* monoclinic HfO2 in P21/c, S on O's site next to interstitial O: HSE06 (remark: S_O–O_i(+6) has rearranged away from the named sites; S_O–O_i(+6) may not be converged; S_O(+8) may not be converged) E_bind for Fermi level at the host's own trapped hole's level (energy cost of separating the pair) 1.12 eV
* wurtzite gallium nitride in P6₃mc, hexagonal, interstitial H atom complexed with Si at the Ga position: r2SCAN E_bind for Si_Ga (q = +1) + Hᵢ (q = +1) → (Si_Ga–Hᵢ) (q = +2) (energy cost of separating the pair) -0.36 eV, E_bind for Si_Ga (q = +1) + Hᵢ (q = -1) → (Si_Ga–Hᵢ) (q = 0) (energy cost of separating the pair) 0.64 eV